Computed values

Compound & Symmetry & Case & Theory & Remark & Result \\
\hline
Ta$_3$W$_2$ & C2/m & - & GGA-PBEsol & - & calculated E$_g$ 0.00 eV \\
ZnSr$_3$O$_4$ & Cmmm & - & MACE-MPA-0 (machine-learned potential) & - & V/N 16.1 Å³ per atom \\
CdYCsCl$_6$ & P312 & - & HSE & - & electron effective mass m* 0.71 m₀ \\
AlIn$_2$PSb$_2$ & Cm & 4 GPa & r2SCAN0 & - & calculated E$_g$ 2.18 eV \\
HgAgCuSiSeTe$_3$ & P1 & - & HSE & - & calculated smallest valence-to-conduction band gap at the same k-point 0.813 eV; hole eff. mass (directional harmonic avg.) 0.223 m₀ \\
CuPd$_2$Fe & P4/mmm & under uniaxial strain of +1.5% in the [001] direction, other dimensions fixed & EAM (force field) & without LO-TO splitting & highest Γ-point phonon frequency 236 cm^-1 \\
GaMg$_2$Ge & Amm2 & - & HSE & - & DOS within ~0.2 eV of E$_F$ 0.145 states/eV per atom \\
In2Ga2AsSb3 & P-4m2 & - & r²SCAN & without LO-TO splitting & highest Γ-point phonon frequency 219 cm^-1 \\
PdRhTi$_4$ & P4/mmm & (001)-plane biaxial strain: -3%, cell clamped out of plane & HSE & - & DOS within ~0.2 eV of E$_F$ 0.399 states/eV per atom; ΔE vs. the undeformed cell 35.47 meV atom⁻¹; mean biaxial stress (tension positive) -13.21 GPa \\
Cu$_2$PtIr & P4mm & - & PET-OMat-S (machine-learned potential) & - & E$_f$ 0.04 eV/atom \\
FeVNb & Imma & -2.4% isotropic strain within the (010) plane & r²SCAN & - & V/N 13.3 Å³ per atom \\
ZnCuZr$_2$ & P4/mmm & fixed Zr$_2$AuZn cell & TPSS & - & calculated E$_g$ 0.00 eV \\
Hg$_2$Cd$_3$Se$_5$ & I$\bar{4}$m2 & - & r²SCAN & - & V/N 29.1 Å³ per atom \\
InAu$_2$Ca & P4/mmm & - & GAM & - & bulk modulus B$_0$ 45 GPa \\
AsP & P$\bar{3}$m1 & - & r2SCAN+D3(BJ) & without LO-TO splitting & highest Γ-point phonon frequency 427 cm^-1 \\
BeCaGe & F$\bar{4}$3m & - & HSE & - & calculated E$_g$ 1.10 eV \\